First-principles data

Q: What does HSE06 on r2SCAN geometries give for an O atom (bonded to 3 In and 1 Zn; 3.54 Å from the defect) at an O vacancy holding one H (charge -1; as H on metal; the missing O was bonded to 3 In and 1 Zn; nearest metals In at 1.8 Å, In at 2.0 Å, Zn at 2.1 Å, In at 3.2 Å and In at 3.4 Å) in amorphous ternary oxide containing indium and zinc in a mole ratio of 2 to 1 (remark: such values missed their lab check; a learned potential made the glass; it may ionize in a larger cell; metals trap two of the electrons, and in HSE06 such forms are almost never as stable as charge +1; includes a lasting rearrangement of the glass)?
A: The ¹⁷O quadrupole coupling C_Q (eQV_zz/h) is 3.95 MHz.

Q: What does LAK on r2SCAN geometries give for an O atom (bonded to 1 In, 1 Ga and 1 Zn; 3.74 Å from the defect) (the higher in coupling of 2 such) at an O vacancy holding one H (charge +1; as H on metal; the missing O was bonded to 1 Ga and 2 Zn; nearest metals Ga at 1.9 Å, Zn at 2.1 Å, Zn at 2.2 Å, Zn at 3.0 Å and Ga at 3.0 Å) in a-InGaZnO4 at a low density of 5.24 g/cm³ (remark: such values missed their lab check; a learned potential made the glass; includes a lasting rearrangement of the glass)?
A: The ¹⁷O quadrupole coupling C_Q (eQV_zz/h) is 4.52 MHz.

Q: What does r2SCAN give for an O atom (bonded to 3 In; 2.98 Å from the defect) at interstitial H (charge -1; as a hydroxyl; nearest metals Ga at 2.5 Å, In at 2.6 Å, In at 2.8 Å, In at 2.9 Å and In at 3.0 Å) in amorphous ternary oxide containing indium and gallium in a mole ratio of 1 to 1 (remark: such values missed their lab check; a learned potential made the glass; metals trap two of the electrons, and in HSE06 such forms are almost never as stable as charge +1; includes a lasting rearrangement of the glass)?
A: The ¹⁷O quadrupole coupling C_Q (eQV_zz/h) is 3.43 MHz and the asymmetry parameter η of the electric field gradient tensor is 0.51.

Q: What does r2SCAN give for an O atom (bonded to 2 Ga and 1 Zn; 3.35 Å from the defect) at interstitial H (charge -1; as a hydroxyl; nearest metals Ga at 2.3 Å, Zn at 2.3 Å, In at 2.6 Å, Ga at 2.8 Å and Ga at 3.0 Å) in amorphous mixed oxide of indium, gallium and zinc in the atomic proportions 1:2:1 (remark: such values missed their lab check; a learned potential made the glass; it may ionize in a larger cell; metals trap two of the electrons, and in HSE06 such forms are almost never as stable as charge +1)?
A: The ¹⁷O quadrupole coupling C_Q (eQV_zz/h) is 4.22 MHz and the asymmetry parameter η of the electric field gradient tensor is 0.09.